Simulation summary

Within r²SCAN, Na5UO2(HSO4)(SO4)3·H2O [P-1] is found to have an effective mass of holes in the a direction of 4.2 m_e.
Within r²SCAN+U, NaCeIn2I6 [R3] is found to have a m_h (∥ ab) of 1.3 m_e and an effective mass of holes in the c direction of 4.0 m_e.
CsTbSnI6 [P312] was studied in r²SCAN+rVV10, where its m_h (∥ ab) equals 3.0 m_e and its effective mass of holes in the c direction equals 4.9 m_e.
Within r²SCAN+rVV10, Ba6PN2F3 [C2/m] is found to have an effective mass of holes in the a direction of 3.5 m_e, an effective hole mass parallel to b of 7.5 m_e and an effective hole mass along the ab-plane normal of 17 m_e.
Within r²SCAN, Ra3RhO6 [C2/m] is found to have a hole effective mass along a direction 4° from [10−1] of 2.0 m_e, a hole effective mass m_h* at 25° from the (001) normal of 2.5 m_e and an effective hole mass parallel to b of 4.3 m_e.
Within r²SCAN+U, MnF3 (manganese trifluoride) [P321] is found to have a m_h (∥ ab) of 5.0 m_e and an effective mass of holes in the c direction of 1.2 m_e.
Within r²SCAN, PrP5O14 [P21/c] is found to have a hole mass 7° off the c-axis of 19 m_e, an effective hole mass parallel to b of 24 m_e and a m_h at 7° to the (100) plane normal of 43 m_e.
Within r²SCAN+rVV10, Cs2Rb3NaCl6 [C2/m] is found to have an effective hole mass parallel to b of 9.6 m_e, a hole effective mass along a direction 3° from [101] of 10 m_e and a hole effective mass along a direction 2° from [10−1] of 16 m_e.
C19H12N2O2 [C222_1] was studied in r²SCAN+rVV10, where its effective mass of holes in the a direction equals 1.7 m_e.
Within r²SCAN, Li2LaTcN4 [Pmn21] is found to have an effective hole mass parallel to b of 0.91 m_e, an effective mass of holes in the a direction of 1.0 m_e and an effective mass of holes in the c direction of 7.8 m_e.
Within r²SCAN+U, NiTeF6 [R-3] is found to have a m_h (∥ ab) of 5.5 m_e and an effective mass of holes in the c direction of 2.3 m_e.
RbNa2InBr6 [R3] was studied in r²SCAN+rVV10, where its m_h (∥ ab) equals 10 m_e and its effective mass of holes in the c direction equals 13 m_e.
Within r²SCAN+rVV10, Tl4SnS3 [P4/ncc] is found to have a m_h (∥ ab) of 0.42 m_e and an effective mass of holes in the c direction of 1.0 m_e.
Within r²SCAN, LaCrPoO6 [P-31c] is found to have a m_h (∥ ab) of 3.6 m_e and an effective mass of holes in the c direction of 15 m_e.
Within r²SCAN, Ge2OF5 [C2/m] is found to have an effective hole mass parallel to b of 1.0 m_e, a hole mass 6° off the c-axis of 11 m_e and a m_h at 6° to the (100) plane normal of 21 m_e.
Within r²SCAN, BaBi6O4(PO4)4 [P-1] is found to have a m_h at 14° to the (100) plane normal of 2.6 m_e, a hole effective mass along a direction 7° from [011] of 6.3 m_e and a hole effective mass along a direction 14° from [01−1] of 9.8 m_e.
Within r²SCAN+rVV10, TlInAl2Br8 [R-3] is found to have a m_h (∥ ab) of 3.0 m_e and an effective mass of holes in the c direction of 1.6 m_e.
Within r²SCAN+rVV10, ordered YAgTe1.5S0.5 [Cm] is found to have an effective hole mass parallel to b of 0.34 m_e, an effective mass of holes in the c direction of 0.40 m_e and an effective mass of holes in the a direction of 0.55 m_e.
Within r²SCAN, Rb3Y3PtO8 [R-3m] is found to have a m_h (∥ ab) of 2.1 m_e and an effective mass of holes in the c direction of 4.3 m_e.
NdCrO4Cl [C2/m] was studied in r²SCAN, where its effective mass of holes in the c direction equals 0.56 m_e.
Within r²SCAN+rVV10, CuAlTe2 (copper aluminum telluride) [Pm] is found to have an effective hole mass parallel to b of 0.17 m_e, a hole mass 3° off the c-axis of 0.85 m_e and a m_h at 3° to the (100) plane normal of 3.2 m_e.
Within r²SCAN, Zn2GeSe4 [I-4] is found to have a m_h (∥ ab) of 0.57 m_e and an effective mass of holes in the c direction of 0.77 m_e.
Within r²SCAN, CsS2AtO8 [C2/m] is found to have an effective hole mass parallel to b of 3.2 m_e, a hole effective mass m_h* at 6° from the (001) normal of 25 m_e and a valence-band hole effective mass at an angle of 6° to a of 37 m_e.
Within r²SCAN+rVV10, ordered Cs0.25Rb0.75Cl [Cmmm] is found to have an effective mass of holes in the c direction of 3.2 m_e, an effective mass of holes in the a direction of 3.5 m_e and an effective hole mass parallel to b of 5.7 m_e.